{"compound": "VPt8", "space_group": "I4/mmm", "system": "(211) surface plane", "method": "PBEsol", "workfunction [eV]": 5.2}
{"compound": "TiRu4Si5", "space_group": "P4/mmm", "system": "(001) surface plane", "method": "r²SCAN", "workfunction [eV]": 5.3}
{"compound": "Rh2TiSn", "space_group": "I4/mmm", "system": "(213) surface", "method": "r²SCAN", "workfunction [eV]": 4.0}
{"compound": "C40 NbSi2", "space_group": "P6222", "system": "(22-43) surface", "method": "r²SCAN", "workfunction [eV]": 4.4, "experiment": "NbSi2 (P6222): work function 4.18 eV (298 K)"}
{"compound": "Ni2Ga2Al", "space_group": "P-3m1", "system": "(0001) surface plane, nonmagnetic calculation", "method": "PBEsol", "workfunction [eV]": 4.6}
{"compound": "Y3Pd2", "space_group": "P4/mbm", "system": "(111) surface plane", "method": "r²SCAN", "workfunction [eV]": 3.5}
{"compound": "LaCoGe2", "space_group": "Cmcm", "system": "(131) surface", "method": "r²SCAN", "workfunction [eV]": 3.7}
{"compound": "TbCrSi", "space_group": "Pnma", "system": "(013) surface plane", "method": "r²SCAN", "workfunction [eV]": 3.6}
{"compound": "RuOsP", "space_group": "Pnma", "system": "(100) surface plane", "method": "r²SCAN", "workfunction [eV]": 5.0}
{"compound": "YTaN2", "space_group": "Pnma", "system": "(102) surface plane", "method": "r²SCAN", "workfunction [eV]": 2.5}
{"compound": "ScZr2N2", "space_group": "R-3m", "system": "(01-18) surface plane", "method": "r²SCAN", "workfunction [eV]": 3.0}
{"compound": "CsPa3O2N4", "space_group": "P-3m1", "system": "(0001) surface", "method": "r²SCAN+rVV10", "workfunction [eV]": 1.7}